Simulation summary

Q: What does ωB97M-V//ωB97X-D3(BJ) give for gaseous Nb(tBu)Cl4 (name: (tert-butyl)tetrachloroniobium)?
A: The Nb 4d weight in the excess-electron MO of the relaxed anion is 73 %, the Cl 3p weight in the excess-electron MO of the relaxed anion is 20 %, the weight of the relaxed anion's excess-electron orbital outside the span of the occupied free-atom shells is 6 % and the √⟨r²⟩ of the excess-electron orbital at the anion's equilibrium structure is 1.6 Å.